DFT results

compound	symmetry	system	method	remark	result	observed
C₂Mo₂Zr	#71	-	PBEsol	-	D(E) averaged from about 0.2 eV below to about 0.2 eV above E_F 0.599 states/eV per atom; Drude plasma energy ħω_p averaged over directions 4.789 eV; (ρλ)_avg over directions 10.06 10⁻¹⁶ Ω m²	-
AgI	#164	-	HSE06+D3	-	lowest Γ-point phonon frequency excluding acoustic modes (imaginary reported as negative) 16.70 cm-1	-
TiNbMoGe	P4mm	-	r²SCAN+rVV10	-	calculated band-gap energy 0.00 eV	-
PbMg2S2Se	Cmc21	-	LDA	doubtful: it includes the strain energy of another functional's geometry	ΔH_f -1.07 eV/atom	-
Be5Co	F-43m	-	PBEsol	-	electron-phonon resistivity at 300 K 15.7 micro-ohm cm	-
GeSi₅Sn₄	#119	-	PET-OMat-S (machine-learned potential)	without LO-TO splitting	ω_max(Γ) 349 cm-1	-
SrMgO2	P3121	-	PBEsol	-	bulk modulus K 92 GPa	-
α-CTa₂	-	+1.6% biaxial strain in the (11-20) plane, other dimensions held	PBEsol	-	D(E) averaged from about 0.2 eV below to about 0.2 eV above E_F 0.245 states/eV per atom; ΔE vs. the undeformed cell 13.78 meV/atom; avg. in-plane stress (+ = tension) 9.676 GPa	-
AlScZr₂	#25	-	PBEsol	-	isotropic Poisson ratio (VRH) 0.307; v_L (polycrystal) 5.171 km/s; polycrystalline transverse sound velocity 2.729 km/s; Debye temperature from elastic constants 331.5 K	-
AlInN₄Sc₂	#65	-	HSE06	-	calculated band-gap energy 2.07 eV	-
Hf₂InTa	#123	-	r2SCAN	-	ΔH_f -0.14 eV/atom	-
B₄N₃P	#6	-	PBEsol+D3(BJ)	doubtful: it includes the strain energy of another functional's geometry	ΔH_f -0.70 eV/atom	-
AsFrNa₂S₄	#121	+1.5% biaxial strain in the (100) plane	SCAN	-	ΔE vs. the undeformed cell 1.396 meV/atom; avg. in-plane stress (+ = tension) 0.533 GPa	-
LaMn2O6	P-31m	-	PBEsol	-	ΔH_f -2.22 eV/atom	-
C₄CaN₄PbS₄	#5	-	PBEsol	-	effective mass of electrons 0.87 m₀	-
LiSbSr	#187	-	HSE06	-	lowest Γ-point phonon frequency excluding acoustic modes (imaginary reported as negative) 89.06 cm-1	-
Ca2BiSb2	Immm	-	SCAN	-	D(E) averaged from about 0.2 eV below to about 0.2 eV above E_F 0.396 states/eV per atom	-
Ag₂CuSbTe₄	#121	-	PBEsol	-	cell volume per atom 30.3 Å^3/atom	-
GaInLi₂Se₄	#82	+2% uniaxial strain along [001]	PBEsol	-	cell volume per atom 24.5 Å^3/atom	-
β-HNb	-	-	PBEsol+DMFT	-	maximum PM-phase persistent d-shell moment 0.000 Bohr magnetons; maximum instantaneous local moment of a d shell 1.700 Bohr magnetons; m*/m_band 1.096	-
BaMgTe2	Cmcm	-	PBEsol	-	effective mass of electrons 0.38 m₀	-
RhAlI6	C2	-	HSE06+D3	-	calculated band-gap energy 2.25 eV	-
CuLaO₃	#40	-	HLE16	-	effective mass of electrons 2.78 m₀	-
HfNH	F-43m	-	B1WC	without LO-TO splitting	ω_max(Γ) 1218 cm-1	-
GeSbScTe₄	#160	-	LDA	-	ΔH_f -0.50 eV/atom	-
BaIS₆Tl	#187	-	PBEsol	-	bulk modulus K 21 GPa	-
CrB-type BTa	-	+1.5% shear strain between [100] and [010]	HSE06	-	calculated band-gap energy 0.00 eV	unstrained BTa (Cmcm): band gap = 0 eV (a metal, no gap)
Co₄Ga₃Mn	#166	-	PBEsol	-	lowest Γ-point phonon frequency excluding acoustic modes (imaginary reported as negative) 131.3 cm-1	-
C₃Ge₂Mo	#156	-	PBEsol	-	elastic tensor component C33 418.3 GPa; elastic tensor component C44 85.27 GPa; isotropic Poisson ratio (VRH) 0.268; v_L (polycrystal) 7.349 km/s; polycrystalline transverse sound velocity 4.137 km/s; Debye temperature from elastic constants 595.5 K	-
Ca₂CdPt₂	#71	-	TPSS	doubtful: it includes the strain energy of another functional's geometry	ΔH_f -0.74 eV/atom	-
Ruddlesden-Popper Ba₂O₄Zr	#139	-	PBEsol	without LO-TO splitting	ω_max(Γ) 531 cm-1	-
Co2Fe3	C2/m	-2.4% biaxial strain in the (001) plane	MEAM (force field)	-	lowest Γ-point phonon frequency excluding acoustic modes (imaginary reported as negative) 106.2 cm-1	-